Calculated properties

| Compound | System | Method | Remark | Result |
|---|---|---|---|---|
| F-43m InP with [C_P] = 1.2×10²¹ cm⁻³ (6.25% of P sites) | periodically repeated neutral impurity, at the pure host's r2SCAN+rVV10 lattice constants, SOC not included | HSE06 on r²SCAN geometries | this method missed its lab check | upward shift of the absorption onset energy 0.307 eV; hole optical effective mass 0.534 m_0; bare plasma frequency ω_p 1.78 eV |
| heavily hydrogen-doped β-Ga2O3 (C2/m) with dopants occupying 2.78% of the oxygen sites (1.6×10²¹ atoms/cm³) | neutral dopants periodically arranged on C_s sites adjoining 3 Ga (including 1 tetrahedral), undoped lattice constants from r2SCAN, SOC omitted | TASK on r²SCAN geometries | the same calculation in HSE06 missed its lab check; another form is close in energy, and other methods may prefer it | optical band gap widening of the undoped host with the same number of electrons in the rigid-band model 1.293 eV; optical effective mass of the undoped host in the rigid-band approximation at the same electron concentration 0.492 m_0; unscreened plasma energy of the undoped host in the rigid-band approximation at the same electron concentration 2.11 eV |
| heavily doped Ge (Fd-3m) with B substituting for 1.85% of the host atoms (8.1×10²⁰ cm⁻³) | periodic dopants in charge state q = 0, undoped lattice parameters from r2SCAN, w/o SOC, CB edge taken as E_c(L) | TASK on r²SCAN geometries | the same calculation in HSE06 missed its lab check | blue shift of the absorption edge of the undoped host at the same hole concentration in jellium 0.745 eV; optical effective mass of the undoped host with the same number of holes in a jellium background 0.275 m_0; unscreened plasma energy of the undoped host at the same hole concentration with a jellium background 2.02 eV |
| rhombohedral InGaZnO4 (R3m) with Hf substituting for 11.1% of the In (1.4×10²¹ dopants per cm³) | crystal with separate Ga and Zn layers, neutral dopants in a periodic supercell, undoped r2SCAN lattice parameters, C_s site symmetry, without SOC | TASK on r²SCAN geometries | the same calculation in HSE06 missed its lab check; another form is close in energy, and other methods may prefer it | optical band gap widening of the undoped host with the same number of electrons in the rigid-band model 1.265 eV; optical effective mass of the undoped host in the rigid-band approximation at the same electron concentration 0.476 m_0; unscreened plasma energy of the undoped host in the rigid-band approximation at the same electron concentration 1.99 eV |
| germanium-doped InP (F-43m) with a dopant concentration of 7.3×10²⁰ atoms/cm³ (3.7% of the phosphorus replaced) | periodically repeated neutral impurity, at the pure host's r2SCAN+rVV10 lattice constants, SOC not included | r2SCAN meta-GGA | the same calculation in HSE06 missed its lab check | absorption-edge blueshift of the pristine host in the rigid-band approximation (RBA) at equivalent hole doping 0.359 eV; m_opt (pristine host, rigid-band model, equal hole density) 0.517 m_0; ħω_p (unscreened, undoped host in the RBA, equal hole density) 1.39 eV |
| heavily doped Ge (Fd-3m) with P substituting for 0.463% of the host atoms (2.0×10²⁰ cm⁻³) | periodic dopants in charge state q = 0, undoped lattice parameters from r2SCAN, w/o SOC, CB edge taken as E_c(L) | TASK on r²SCAN geometries | the same calculation in HSE06 missed its lab check; the sampled k-points may miss some valleys | blue shift of the absorption edge of the undoped host at the same electron concentration in jellium 0.296 eV; optical effective mass for the same electron doping modelled by a uniform neutralising background instead of dopants 0.140 m_0; bare plasma energy of the jellium-doped host at the same electron density 1.41 eV |
| β-Ga2O3 (C2/m) with Si on 1.67% of the Ga sites (6.3×10²⁰ cm⁻³) | periodic array of neutral dopants, site beside 4 O, at the undoped r2SCAN lattice, no spin-orbit coupling | LAK on r²SCAN geometries | the same calculation in HSE06 missed its lab check | optical band gap widening of the undoped host with the same number of electrons in the rigid-band model 0.828 eV; optical effective mass of the undoped host in the rigid-band approximation at the same electron concentration 0.393 m_0; unscreened plasma energy of the undoped host in the rigid-band approximation at the same electron concentration 1.49 eV |
| magnesium-doped InP (F-43m) with a dopant concentration of 3.1×10²⁰ atoms/cm³ (1.56% of the indium replaced) | periodically repeated neutral impurity, at the pure host's r2SCAN+rVV10 lattice constants, SOC not included | LAK on r²SCAN geometries | the same calculation in HSE06 missed its lab check | absorption-edge blueshift of the pristine host in the rigid-band approximation (RBA) at equivalent hole doping 0.209 eV; m_opt (pristine host, rigid-band model, equal hole density) 0.537 m_0; ħω_p (unscreened, undoped host in the RBA, equal hole density) 0.887 eV |